Simulation summary

1. orthorhombic Rh1 Si1 (Pnma), dissolved Sb, chemical potentials bounded by the elemental phases or spontaneous vacancy formation, competing compounds not considered: r²SCAN (remark: this method missed its lab check) equilibrium activation energy of diffusion by Si vacancies, from its most stable site (Rh-rich) 2.51 eV, equilibrium activation energy of diffusion by Si vacancies, from its most stable site (Si-rich) 4.20 eV
2. tetragonal Mo1 Si2 (I4/mmm), dissolved Be, chemical potentials bounded by the elemental phases or spontaneous vacancy formation, competing compounds not considered: RPBE on r2SCAN geometries (remark: the same calculation in r2SCAN missed its lab check; may not be converged with the cell's size; this route is in doubt) equilibrium activation energy of diffusion by Si vacancies, from its most stable site (Mo-rich) 2.42 eV, equilibrium activation energy of diffusion by Si vacancies, from its most stable site (Si-rich) 3.11 eV
3. orthorhombic Si1 Ti1 (Pnma), dissolved Pt, chemical potentials bounded by the elemental phases or spontaneous vacancy formation, competing compounds not considered: PBEsol on r2SCAN geometries (remark: the same calculation in r2SCAN missed its lab check; this route is in doubt) equilibrium activation energy of diffusion by Si vacancies, from its most stable site (Ti-rich) 4.10 eV, equilibrium activation energy of diffusion by Si vacancies, from its most stable site (Si-rich) 6.30 eV
4. NiSi2 (Fm-3m), dissolved Al, rich limits set by the pure elements or spontaneous vacancies, ignoring other compounds: RPBE on r2SCAN geometries (remark: the same calculation in r2SCAN missed its lab check; this route is in doubt) equilibrium activation energy of diffusion by Si vacancies, from its most stable site (Ni-rich) 1.43 eV, equilibrium activation energy of diffusion by Si vacancies, from its most stable site (Si-rich) 1.90 eV